We ran DFT (r2SCAN) on FeGeOTe (space group P212121) and found that its mean Bader charge (Fe) is 1.11 e, its mean Bader charge (Ge) is 0.81 e, its mean Bader charge (O) is -1.28 e and its mean Bader charge (Te) is -0.64 e.
When Y2Sc2Si2C (space group I4/mmm) is calculated with DFT (r2SCAN), the mean Bader charge (Y) is 1.72 e, the mean Bader charge (Sc) is 1.60 e, the mean Bader charge (Si) is -2.22 e and the mean Bader charge (C) is -2.20 e.
When Ti3MoCo2 (space group P4/mmm) is calculated with DFT (r2SCAN), the mean Bader charge (Ti) is 1.23 e, the mean Bader charge (Mo) is -1.16 e and the mean Bader charge (Co) is -1.27 e.
When KTaB₂O₆ (space group Pmn2₁) is calculated with DFT (r2SCAN), the mean Bader charge (K) is 0.91 e, the mean Bader charge (Ta) is 3.10 e, the mean Bader charge (B) is 2.43 e and the mean Bader charge (O) is -1.48 e.
When MgZrIrPt (space group F-43m) is calculated with DFT (r2SCAN), the mean Bader charge (Mg) is 1.62 e, the mean Bader charge (Zr) is 1.83 e, the mean Bader charge (Ir) is -1.78 e and the mean Bader charge (Pt) is -1.66 e.
When Sc₇Mg₂Co₂ (space group Imm2) is calculated with DFT (r2SCAN), the mean Bader charge (Sc) is 1.02 e, the mean Bader charge (Mg) is -0.75 e and the mean Bader charge (Co) is -2.81 e.
When MgAg5Sb (space group P4/mmm) is calculated with DFT (r2SCAN), the mean Bader charge (Mg) is 1.57 e, the mean Bader charge (Ag) is -0.32 e and the mean Bader charge (Sb) is 0.04 e.
When monticellite (CaMgSiO4) (space group Pnma) is calculated with DFT (r2SCAN), the mean Bader charge (Ca) is 1.63 e, the mean Bader charge (Mg) is 1.76 e, the mean Bader charge (Si) is 3.29 e and the mean Bader charge (O) is -1.67 e.